SiH2CH3 adsorbate on RuSi(110) in the CsCl structure, terminated by both Ru and Si, carrying 7.2 preadsorbed Cl per nm², cell cross-section 0.97 nm^2 by rev-vdW-DF2 (remark: the surface itself rearranges) => shortest bond from adsorbate Si to surface Ru 2.48 Å, shortest bond from adsorbate Si to surface Si 2.86 Å, shortest bond from adsorbate H to surface Ru 1.68 Å, C-H bond length within the adsorbate 1.10 Å, C-Si bond length within the adsorbate 1.86 Å, longest Si-H bond length within the adsorbate 1.78 Å